Computed values

crystal & symmetry & theory & remark & result \\
\hline
La3NiAl & P42/mnm, No. 136 & DFT-r2SCAN & - & saturation magnetization 0.095 T; DOS spin polarization at EF 25 % \\
Ti2MoRu & P4/mmm, No. 123 & DFT-r2SCAN & - & bare conduction-electron plasma energy Ep 6.90 eV; minimum unscreened plasma energy over polarizations 6.64 eV; lowest plasmon energy 11.08 eV; absorptance averaged over the solar spectrum in the opaque limit 36 %; T_vis of a 10 nm film 15 %; energy width ΔE of the hyperbolic window 0.00 eV \\
NbIBr3Cl & P-1 & r2SCAN+rVV10 & - & mean Bader basin volume V_Bader of Nb 12.4 Å³; mean Bader basin volume V_Bader of I 43.8 Å³; mean Bader basin volume V_Bader of Br 34.7 Å³; mean Bader basin volume V_Bader of Cl 31.1 Å³ \\
orthorhombic dinickel germanide & - & DFT-r2SCAN & metallic, and in good metals electrons carry most of the heat & κe (Wiedemann–Franz, 300 K) 33 W m-1 K-1; Pugh ratio (K/G) 3.84; longitudinal wave speed cL 5.23 km s⁻¹; transverse sound velocity 2.30 km s⁻¹; average sound velocity 2.60 km s⁻¹; Debye temperature (ΘD) 342 K; κ_min 1.1 W m-1 K-1 \\
AgGa2S4 & P-42m, No. 111 & DFT-r2SCAN & - & mean Bader basin volume V_Bader of Ag 21.6 Å³; mean Bader basin volume V_Bader of Ga 12.3 Å³; mean Bader basin volume V_Bader of S 27.2 Å³ \\
Ca4NiZn3 & Pmm2 & DFT-r2SCAN & - & minimum Ni–Zn interatomic distance 2.41 angstrom; shortest Zn–Zn bond length 2.55 angstrom; minimum Ca–Ni interatomic distance 2.94 angstrom; minimum Ca–Zn interatomic distance 3.01 angstrom \\
Cs2PtCl4F2 & I4/mmm & r2SCAN+rVV10 & - & cell volume per atom 26.6 A^3/atom \\
BaSr3Pd2O4F4 & P4mm, No. 99 & DFT-r2SCAN & - & Ba-site Vzz -11.8 ×10²¹ V/m²; EFG asymmetry parameter η at the Ba site 0.00; size of the Ba NMR quadrupolar coupling CQ 67.2 MHz; highest nuclear quadrupole resonance frequency of barium 33.6 MHz \\
C2H6GaI3Se & P21/c, No. 14 & r2SCAN+rVV10 & - & formation energy relative to the convex hull 16 meV/atom; cohesive energy 3.34 eV per atom; density ρ 3.52 g/cm^3; formation energy with SOC -0.295 eV per atom \\
BaPd2Al & R-3m, No. 166 & DFT-r2SCAN & - & reflectance at a wavelength of 450 nm 44 %; reflectance at a wavelength of 550 nm 48 %; reflectance at a wavelength of 633 nm 56 %; reflectance at a wavelength of 650 nm 59 % \\
YRh3 & P63/mmc, No. 194 & DFT-r2SCAN & - & real relative permittivity (n² − k²) at 633 nm -12; imaginary permittivity ε″ at 633 nm 30 \\
NaLiHgTe2 & C2/m & r2SCAN+rVV10 & - & mean Bader basin volume V_Bader of Na 10.9 Å³; mean Bader basin volume V_Bader of Li 4.0 Å³; mean Bader basin volume V_Bader of Hg 28.9 Å³; mean Bader basin volume V_Bader of Te 50.6 Å³ \\
HfTiGe2Sb2 & P4mm, No. 99 & DFT-r2SCAN & - & small-sphere absorption in water over the 400–700 nm range 8.7 μm²/μm³; small-sphere absorption in water over the 700–1350 nm range 4.8 μm²/μm³ \\
Sc2Os5B4 & Pbam & DFT-r2SCAN & - & average interband dielectric loss factor ε″ over the 800–2500 nm band 11 \\
NaMgScCl6 & P-31c, No. 163 & r2SCAN+rVV10 & - & Pugh ratio (K/G) 1.98; longitudinal wave speed cL 4.44 km s⁻¹; transverse sound velocity 2.44 km s⁻¹; average sound velocity 2.72 km s⁻¹; Debye temperature (ΘD) 282 K; κ_min 0.63 W m-1 K-1 \\
Y3Mg2Ga & P-3m1, No. 164 & DFT-r2SCAN & - & ρλ along the worst axis 20.5 ×10⁻¹⁶ Ω m² \\